Calculated properties

crystal & space group & case & theory & remark & result \\
\hline
monoclinic O2Zr & P21/c & complex formed by Si on the Zr site and Si on the Zr site, charge 0, atom: O with 2 Si at 1.67 to 1.87 Å and 1 Zr at 2.31 Å, 1.7 Å from the defect & HSE06 ΔSCF on r²SCAN geometries & such values missed their lab check & O 1s core-level shift relative to the same site in the perfect crystal 1.16 eV; O 1s core-level binding energy shift relative to the average over O sites in the perfect crystal 0.91 eV \\
pristine copper (111) substrate & - & O atom (bonded to 3 Cu of the surface) of the adsorbed product of the step MoO2Cl2 → MoOCl2* + O*, surface coverage 1.14 nm⁻² & PBEsol ΔSCF on r²SCAN+rVV10 geometries & its lab check passed, but had no case like this; not fully relaxed in its magnetic state; the product may have lower forms & O 1s binding energy (referenced to the Fermi level, calibrated to one measured line) 529.06 eV \\
amorphous oxide with a metal composition of In:Ga:Zn = 1:1:2 & - & O atom (bonded to 3 In and 1 Zn; to 3 In without the defect; 3.89 Å from the defect) at interstitial H (charge -1; as a hydroxyl; nearest metals Ga at 2.3 Å, Ga at 2.4 Å, In at 2.8 Å, In at 2.8 Å and Zn at 2.9 Å) & r²SCAN & not checked against measurements; a learned potential made the glass; it may ionize in a larger cell; metals trap two of the electrons, and in HSE06 such forms are almost never as stable as charge +1; includes a lasting rearrangement of the glass; without the cell's charged background, about 0.2 eV higher per unit of positive charge; with the core hole its sign may differ & initial-state ΔBE(O 1s) vs. the O mean in the defect-free film 0.39 eV; initial-state chemical shift of the O 1s XPS binding energy from the same atom's defect-free value 0.49 eV \\
amorphous In-Zn oxide (In:Zn = 5:1) & - & In atom (bonded to 5 O; to 6 O without the defect; 2.41 Å from the defect) at an O vacancy (charge +2; the missing O was bonded to 4 In; nearest metals In at 2.2 Å, In at 2.2 Å, In at 2.4 Å, In at 2.4 Å and In at 3.0 Å) & r²SCAN & such values missed their lab check, which had only other elements; a learned potential made the glass & ¹¹⁵In quadrupolar coupling constant C_Q 216 MHz; quadrupole asymmetry parameter η 0.34 \\
amorphous Ta72Si18N10 & - & melt-quenched & GGA-PBEsol & a learned potential made the glass & electronic DOS N(εF) per atom 0.58 states/(eV atom) \\
second transition state in the aqueous cleavage of the Si-O bond of Si(CH2OH)(OH)2-OSiH3 (a cluster model of a low-k film or a silane's monolayer) by HF & - & 3 further explicit waters, etchant at 1 mol/L, associative path; at this point: 2 H transfers & ωB97M-V/SMD//B3LYP-D4 & - & Wiberg bond order (WBO) of the silicon–oxygen bond to the leaving group 0.43; charge of the central Si in Knizia's intrinsic atomic orbital scheme 1.80 e; IAO atomic charge on the departing O atom -0.92 e \\
alpha-Al2O3 & R-3c & interstitial Fe, net spin 1 μB at charge -1 and 2 μB at charge -2 & r²SCAN & one charge is never the lowest (negative U); the spin is unsure; this method missed its lab check & ε(1−/2−) − Ev 6.51 eV; Ec − ε(1−/2−) 0.64 eV \\
TiSi2 & P6222 & (01-12) surface, C40 structure, 15.3 Å slab, relaxed in the 1×1 cell, cut between atomic planes 0.44 Å apart, with 1 Si per cell outermost on one side and 2 Si per cell on the other, on the side cut with 1 Si per cell outermost, for the outermost Si atom & r²SCAN & r2SCAN probably overstates the clean faces' magnetism & atomic displacement along the outward surface normal from the bulk-truncated position 0.17 Å; lateral atomic relaxation from the bulk-truncated position 0.72 Å; Bader charge -0.60 e; nearest-neighbor Si-Si distance 2.417 Å \\
W_i in a-SiCN:H ([H] = 21 at.%) & - & ensemble mean over amorphous models, lowest-energy site in each & r²SCAN+rVV10 on r²SCAN geometries & not checked against measurements; the glass is a bond-switching model; the guest binds to a flaw of the glass in some cells & ε(3+/2+) − Ev 0.11 eV; ε(2+/1+) − Ev 0.30 eV; ε(1+/0) − Ev 0.80 eV \\
rhombohedral FOY & - & Se on the O site & r²SCAN with HSE06 band edges & the carriers may be the host's own; a charge may not be stable; the host's gap may be too narrow; the carriers probably lie mostly on the host's atoms & ε(0/1−) − Ev 5.90 eV; Ec − ε(0/1−) 0.74 eV; ε(1−/2−) − Ev 6.10 eV; Ec − ε(1−/2−) 0.54 eV \\
Sn_ad on free-standing ML InSe & - & - & rev-vdW-DF2 & not checked against measurements & formation energy in the 0 charge state from α-Sn 1.75 eV \\
β-N4Si3 & - & complex formed by C on the N site and a Si-on-N antisite defect, minimum-energy configuration at every charge state & DD-r²SCAN & not checked against measurements & lowest eigenvalue of the elastic dipole tensor in charge state 0 (positive for lattice expansion) 8.6 eV; intermediate eigenvalue of the elastic dipole tensor in charge state 0 (positive for lattice expansion) 40.5 eV; largest principal value of the elastic dipole tensor in charge state 0 (positive for lattice expansion) 40.5 eV \\
intermediate of the gas-phase ligand exchange MoCp2Cl2 + AlCl3 → MoCpCl3 + AlCpCl2 & - & total spin 0, having both the existing and the new bonds & PW6B95-D3(BJ)//ωB97X-D3(BJ) & not checked against measurements; spin-contaminated & enthalpy change from the free reactants at 298 K 40.5 kJ/mol \\
HF-induced Si–H bond breaking in the silicon model cluster Si(SiH3)3–H in water & - & 2 additional explicit H₂O, etchant at 1 mol L⁻¹, alternative pathway (direct, no adduct) rather than the lowest found & LC-ωPBE-D3(BJ)/SMD//B3LYP-D4 & this method missed its lab check & free energy of activation ΔG_act (25 °C, max. rise from reactants or any prior minimum) 140.3 kJ/mol \\
product complex for the gas-phase ligand-exchange reaction RuCl4 + Zn(C2H5)2 → Ru(C2H5)Cl3 + Zn(C2H5)Cl & - & 2S+1 = 1 & ωB97X-D3(BJ) & a ground state's spin is unsure & entropy relative to the separated reactants at 298 K and 1 bar -189.4 J/(mol K) \\
*SiICH3 → *SiCH3 + *I over Mo(110) & - & - & harmonic transition-state theory on rev-vdW-DF2 & this method missed its lab check on barriers; no saddle, as the path falls straight to the products; a reactant or product has no intact minimum & log10 of the reverse rate constant in s⁻¹ at 300 °C, per site at unit coverages -8.8 \\
a free-standing (010) film of 6 cation layers cut from antipolar orthorhombic (Pbca) Hf0.5Zr0.5O2 & - & indexed on a 10.0 × 5.2 × 5.1 Å cell, Hf and Zr in alternate planes, with 2 × (O replaced by 2 F) on each face per 51 Å² cell & one-shot HSE06 on r²SCAN+rVV10 orbitals and geometries & this method missed its lab check; the k-mesh can miss a band edge & bulk-referenced ionization potential on the side with the higher vacuum level 9.17 eV; ionisation energy I from bulk Ev at the face with lower E_vac 8.99 eV \\
breaking of the Si-N bond by OH⁻(aq) in SiN_x modeled as the cluster Si(OH)3-NHSiH3 & - & associative attack at 1 molar etchant, with 4 more water molecules included explicitly & r²SCAN-D4/SMD//B3LYP-D4 & this method missed its lab check; the change with temperature is unreliable; ωB97M-V's Si-N barriers are far below those from measured etch rates & log10 of the per-bond transition state theory rate in s⁻¹ at 80 °C in 1 M etchant 3.9 \\
gas-phase oxidative addition Ru(Me-amd)2(CO) + N2H4 → Ru(Me-amd)2(NH2)2(CO) & - & Me-amd: N,N'-dimethylacetamidinate & transition-state theory with Eckart tunneling on ωB97M-V//ωB97X-D3(BJ) & this method missed its lab check on rates; spin-contaminated; may be far slower at low pressure & log10 of the fraction of collisions leading to reaction at 100 °C (high-pressure limit) -27.7; log10 of the fraction of collisions leading to reaction at 200 °C (high-pressure limit) -23.2; log10 of the fraction of collisions leading to reaction at 300 °C (high-pressure limit) -20.0; log10 of the fraction of collisions leading to reaction at 400 °C (high-pressure limit) -17.7 \\
TiSi & Pnma & Re on Ti's site & RPBE on r²SCAN geometries & not checked against measurements & dissolution energy of Re with elemental bulk Re and Ti as reference states 1.75 eV \\
anatase TiO2(101) fluorinated to 10.3 F per nm² & - & reaction Ti* + F* + H2(g) → TiH* + HF(g) at a top Ti atom (originally bonded to 4 O and 2 F), simulation cell with a 1.16 nm² cross-section parallel to the surface & HSE06-D3(BJ)//r²SCAN+rVV10 & not checked against measurements; a state may be metastable & reaction energy of the ligand's uptake 1.61 eV \\
wurtzite GaN & - & complex formed by Be on the Ga site and a N vacancy, charge +2, Cs symmetry, local vibrational mode: the 3rd highest of 5, in a phonon gap & r²SCAN & - & mode kinetic energy fraction on the defect Be 0.47; fractional contribution to the mode's kinetic energy from the larger contributor of 2 nitrogen atoms 1.69 Å from the defect's beryllium 0.13; kinetic energy distribution (KED) fraction for the more weakly contributing of 2 N atoms located 1.69 Å from the defect Be 0.12; mode kinetic energy fraction on N at 1.71 Å from the defect's Be 0.07; angle of the mode eigenvector to the crystallographic c axis at the defect's beryllium atom 70 degrees \\
hexagonal NTa & P-62m & diffusion of interstitial Ti & PBEsol on r²SCAN geometries & not checked against measurements & Em along [001] 1.12 eV; migration barrier in all three dimensions 1.23 eV \\
gas-phase formation of SnClF3 and HCl from SnCl2F2 and HF by protonolysis & - & - & PW6B95-D3(BJ)//ωB97X-D3(BJ) & the same calculation in ωB97M-V missed its lab check on activation energies & activation enthalpy ΔH‡ at 298 K for the singlet pathway from isolated reactants 52.5 kJ/mol \\